{"formula": "NaBi5Ta4O18", "sg": "Cm, No. 8", "xc": "DFT-r2SCAN", "number of electrons in occupied 6s states per Bi atom": 1.8, "occupied Bi 6s band center relative to the valence band maximum [eV]": -7.85, "number of electrons in occupied 6p states per Bi atom": 1.3, "occupied Bi 6p band center relative to the valence band maximum [eV]": -3.34, "number of electrons in occupied 5d states per Ta atom": 2.3, "occupied Ta 5d band center relative to the valence band maximum [eV]": -3.80}
{"formula": "Mg3Ir2Al", "sg": "Fd-3m", "xc": "DFT-r2SCAN", "number of electrons in occupied 5d states per Ir atom": 8.5, "Ir 5d-band center vs. EF (occupied states) [eV]": -2.54, "number of electrons in occupied 3p states per Al atom": 2.5, "Al 3p-band center vs. EF (occupied states) [eV]": -4.10}
{"formula": "ZrRhPdCu", "sg": "F-43m", "xc": "DFT-r2SCAN", "number of electrons in occupied 4d states per Zr atom": 2.9, "Zr 4d-band center vs. EF (occupied states) [eV]": -3.33, "number of electrons in occupied 4d states per Rh atom": 8.4, "Rh 4d-band center vs. EF (occupied states) [eV]": -2.83, "number of electrons in occupied 4d states per Pd atom": 9.2, "Pd 4d-band center vs. EF (occupied states) [eV]": -4.07}
{"formula": "Sr2Pt4Al3Sn", "sg": "P-4m2", "xc": "DFT-r2SCAN", "number of electrons in occupied 5d states per Pt atom": 9.2, "Pt 5d-band center vs. EF (occupied states) [eV]": -3.62, "number of electrons in occupied 3p states per Al atom": 2.2, "Al 3p-band center vs. EF (occupied states) [eV]": -3.30, "number of electrons in occupied 5s states per Sn atom": 1.4, "Sn 5s-band center vs. EF (occupied states) [eV]": -7.87}
{"formula": "Zr3GeN", "sg": "Cmcm, No. 63", "xc": "DFT-r2SCAN", "number of electrons in occupied 2p states per N atom": 4.1, "N 2p-band center vs. EF (occupied states) [eV]": -4.77}
{"formula": "La4IrCu", "sg": "P2_1/m, No. 11", "xc": "DFT-r2SCAN", "number of electrons in occupied 5d states per La atom": 2.3, "La 5d-band center vs. EF (occupied states) [eV]": -1.59, "number of electrons in occupied 4f states per La atom": 0.1, "La 4f-band center vs. EF (occupied states) [eV]": -1.68, "number of electrons in occupied 5d states per Ir atom": 7.9, "Ir 5d-band center vs. EF (occupied states) [eV]": -2.72}
{"formula": "KRaSiO3(OH)", "sg": "P2_1, No. 4", "xc": "DFT-r2SCAN", "number of electrons in occupied 2p states per O atom": 5.2, "occupied O 2p band center relative to the valence band maximum [eV]": -1.96}
{"formula": "La2Pd4CuAl3", "sg": "P-4m2, No. 115", "xc": "DFT-r2SCAN", "number of electrons in occupied 5d states per La atom": 2.0, "La 5d-band center vs. EF (occupied states) [eV]": -2.43, "number of electrons in occupied 4f states per La atom": 0.2, "La 4f-band center vs. EF (occupied states) [eV]": -2.00, "number of electrons in occupied 4d states per Pd atom": 9.3, "Pd 4d-band center vs. EF (occupied states) [eV]": -3.60}
{"formula": "SrRhAl5", "sg": "P4/mmm", "xc": "DFT-r2SCAN", "number of electrons in occupied 4d states per Rh atom": 8.5, "Rh 4d-band center vs. EF (occupied states) [eV]": -3.21, "number of electrons in occupied 3p states per Al atom": 2.1, "Al 3p-band center vs. EF (occupied states) [eV]": -2.82}
{"formula": "La2Pd4Ge3Sb", "sg": "P-4m2, No. 115", "xc": "DFT-r2SCAN", "number of electrons in occupied 5d states per La atom": 2.1, "La 5d-band center vs. EF (occupied states) [eV]": -2.47, "number of electrons in occupied 4f states per La atom": 0.2, "La 4f-band center vs. EF (occupied states) [eV]": -1.95, "number of electrons in occupied 4d states per Pd atom": 9.2, "Pd 4d-band center vs. EF (occupied states) [eV]": -3.55}
{"formula": "Li2W(PO4)2", "sg": "P21/c", "xc": "r2SCAN+U", "number of electrons in occupied 5d states per W atom": 3.5, "occupied W 5d band center relative to the valence band maximum [eV]": -3.76, "number of electrons in occupied 3p states per P atom": 1.0, "occupied P 3p band center relative to the valence band maximum [eV]": -6.41, "number of electrons in occupied 2p states per O atom": 5.1, "occupied O 2p band center relative to the valence band maximum [eV]": -4.20}
{"formula": "Sr2MgGa4Sn3", "sg": "P-4m2, No. 115", "xc": "DFT-r2SCAN", "number of electrons in occupied 4s states per Ga atom": 1.3, "Ga 4s-band center vs. EF (occupied states) [eV]": -6.34, "number of electrons in occupied 4p states per Ga atom": 2.5, "Ga 4p-band center vs. EF (occupied states) [eV]": -3.21, "number of electrons in occupied 5s states per Sn atom": 1.3, "Sn 5s-band center vs. EF (occupied states) [eV]": -7.94}